First-principles data

* BaVN3 (space group Cmcm), under 8 GPa: DFT-r2SCAN (remark: without LO-TO splitting) ω_max(Γ) 1210 cm⁻¹
* NaLuSe2 (space group R-3m): DFT-r2SCAN (remark: without LO-TO splitting) ω_max(Γ) 190 cm⁻¹
* La3As2P (space group P-3m1): optB88-vdW (remark: without LO-TO splitting) ω_max(Γ) 248 cm⁻¹
* Cd3Zn3S2Te4 (space group P3m1): DFT-PBEsol (remark: without LO-TO splitting) ω_max(Γ) 307 cm⁻¹
* BNbO4 (space group F-43m): DFT-PBEsol (remark: without LO-TO splitting) ω_max(Γ) 1116 cm⁻¹
* CaPbSe2 (space group P4/mmm): DFT-r2SCAN (remark: without LO-TO splitting) ω_max(Γ) 159 cm⁻¹
* FeNiCu2 (space group I-4m2): DFT-HSE06 (remark: without LO-TO splitting) ω_max(Γ) 251 cm⁻¹
* LuCoH6 (space group R-3m): DFT-PBEsol (remark: without LO-TO splitting) ω_max(Γ) 2015 cm⁻¹